DFT results

orthorhombic MgSn2O3 [Cmc21]
functional: DFT-PBEsol
density: 5.067 g/cm³
mean distance to the nearest neighbour: 2.002 Å
lattice constant a: 14.40 Å
lattice constant b: 5.512 Å
lattice constant c: 5.115 Å
mean distance from the Sn site to its 4 nearest neighbours: 2.412 Å

hexagonal Cs3IBr2 [P-6m2]
functional: DFT-PBE
density: 3.538 g/cm³
mean distance to the nearest neighbour: 3.750 Å
lattice constant a: 5.169 Å
lattice constant c: 13.90 Å
mean distance from the I site to its 6 nearest neighbours: 3.876 Å

tetragonal As2S2Te [I41md]
functional: DFT-PBE
density: 3.740 g/cm³
mean distance to the nearest neighbour: 2.318 Å
lattice constant a: 8.171 Å
lattice constant c: 9.086 Å
mean distance from the As site to its 4 nearest neighbours: 2.604 Å

cubic LaLuAl2O6 [Fm-3m]
functional: DFT-PBEsol
density: 7.497 g/cm³
mean distance to the nearest neighbour: 2.013 Å
lattice constant a: 7.435 Å
mean distance from the Lu site to its 12 nearest neighbours: 2.629 Å

CsCl-type RbI [Pm-3m], at 1 GPa
functional: DFT-PBE
density: 4.200 g/cm³
mean distance to the nearest neighbour: 3.792 Å
shortest distance from Rb to another atom: 3.792 Å
experimental value: RbI (rock salt, Fm-3m) at ambient pressure: density = 3.551 g/cm³ (single crystal, 295 K, X-ray)

tetragonal BaCaLuAsO6 [P4/nmm]
functional: DFT-PBE
density: 6.627 g/cm³
mean distance to the nearest neighbour: 2.077 Å
lattice constant a: 5.703 Å
lattice constant c: 8.062 Å

WNbS4 [P-6m2]
functional: rev-vdW-DF2
density: 6.035 g/cm³
mean distance to the nearest neighbour: 2.445 Å
lattice constant a: 3.244 Å
lattice constant c: 12.22 Å
mean distance from the Nb site to its 6 nearest neighbours: 2.459 Å

In3AlP4 [R3m]
functional: DFT-PBEsol
density: 4.269 g/cm³
mean distance to the nearest neighbour: 2.472 Å
lattice constant a: 4.083 Å
lattice constant c: 40.04 Å
mean distance from the Al site to its 4 nearest neighbours: 2.429 Å

BaYAs [I4/mmm]
functional: DFT-PBE
density: 5.711 g/cm³
mean distance to the nearest neighbour: 2.957 Å
lattice constant a: 4.464 Å
lattice constant c: 17.57 Å
mean distance from the Y site to its first shell of neighbours: 2.857 Å

trigonal ZrPtS2Se2 [P3m1]
functional: rev-vdW-DF2
density: 6.295 g/cm³
mean distance to the nearest neighbour: 2.530 Å
lattice constant a: 3.677 Å
lattice constant c: 11.45 Å
mean distance from the Zr site to its 6 nearest neighbours: 2.625 Å

monoclinic Li2CS3 [C2/m]
functional: DFT-PBE
density: 1.723 g/cm³
mean distance to the nearest neighbour: 1.994 Å
lattice constant a: 11.46 Å
lattice constant b: 6.128 Å
lattice constant c: 6.994 Å
β of the conventional cell: 106.8 °

trigonal Au4Cu5Sn3 [P3m1]
functional: DFT-PBEsol
density: 12.41 g/cm³
mean distance to the nearest neighbour: 2.699 Å
lattice constant a: 4.522 Å
lattice constant c: 11.04 Å
mean distance from the Au site to its first shell of neighbours: 2.844 Å

tetragonal TiO2 [P42nm]
functional: DFT-PBE
density: 4.131 g/cm³
lattice constant a: 4.648 Å
lattice constant c: 2.972 Å
mean distance from the Ti site to its 6 nearest neighbours: 1.977 Å
experimental value: TiO2 (rutile, P42/mnm): density = 4.25 g/cm³

PdPtSi2 [P21/m]
functional: DFT-PBE
density: 9.753 g/cm³
mean distance to the nearest neighbour: 2.448 Å
lattice constant a: 5.635 Å
lattice constant b: 3.580 Å
lattice constant c: 6.038 Å
β of the conventional cell: 90.12 °

V6AuSi [Pm-3]
functional: DFT-PBE
density: 8.008 g/cm³
mean distance to the nearest neighbour: 2.409 Å
lattice constant a: 4.792 Å
mean distance from the Au site to its 12 nearest neighbours: 2.696 Å

rhombohedral InAlNSb [R3m], external pressure of 4 GPa
functional: DFT-PBEsol
density: 5.682 g/cm³
mean distance to the nearest neighbour: 2.128 Å
mean distance from the In site to its 3 nearest neighbours: 2.257 Å

LuNbO4 [I41/amd]
functional: DFT-PBEsol
density: 6.728 g/cm³
mean distance to the nearest neighbour: 1.898 Å
lattice constant a: 7.079 Å
lattice constant c: 6.537 Å
mean distance from the Nb site to its 4 nearest neighbours: 1.839 Å

Zn3Sb2S2Cl8 [C2/m]
functional: DFT-PBEsol
density: 3.756 g/cm³
mean distance to the nearest neighbour: 2.460 Å
lattice constant a: 12.11 Å
lattice constant b: 7.211 Å
lattice constant c: 8.851 Å
β of the conventional cell: 115.7 °

rhombohedral Mg2SnGeO6 [R3]
functional: DFT-PBE
density: 5.137 g/cm³
mean distance to the nearest neighbour: 1.978 Å
lattice constant a: 5.180 Å
lattice constant c: 14.02 Å
mean distance from the Sn site to its 6 nearest neighbours: 2.097 Å

rhombohedral SnPbSSe [R3m]
functional: DFT (r2SCAN)
density: 6.677 g/cm³
mean distance to the nearest neighbour: 2.918 Å
lattice constant a: 4.236 Å
mean distance from the Pb site to its 6 nearest neighbours: 3.041 Å

monoclinic Pt2Ni2GeSi3 [Pm]
functional: DFT-PBEsol
density: 10.06 g/cm³
mean distance to the nearest neighbour: 2.332 Å
lattice constant a: 5.351 Å
lattice constant b: 3.504 Å
lattice constant c: 5.849 Å
β of the conventional cell: 90.28 °

hcp Mn
functional: DFT-PBE
density: 8.530 g/cm³
mean distance to the nearest neighbour: 2.465 Å
lattice constant a: 2.481 Å
lattice constant c: 4.013 Å
mean distance from the Mn site to its 12 nearest neighbours: 2.473 Å
experimental value: Mn (α, I-43m): density = 7.47 g/cm³ (293 K)

orthorhombic BaGeO3 [P212121]
functional: DFT (r2SCAN)
density: 5.018 g/cm³
mean distance to the nearest neighbour: 1.926 Å
lattice constant a: 4.619 Å
lattice constant b: 5.738 Å
lattice constant c: 12.88 Å
shortest distance from Ba to another atom: 2.643 Å
experimental value: BaGeO3 (hexagonal): density = 4.73 g/cm³

TiS [P63/mmc]
functional: DFT-PBE
density: 4.461 g/cm³
mean distance to the nearest neighbour: 2.481 Å
lattice constant a: 3.259 Å
lattice constant c: 6.470 Å
mean distance from the S site to its 6 nearest neighbours: 2.481 Å
experimental value: density = 4.46 g/cm³ (hexagonal, theoretical density), a = 3.31 Å (NiAs type)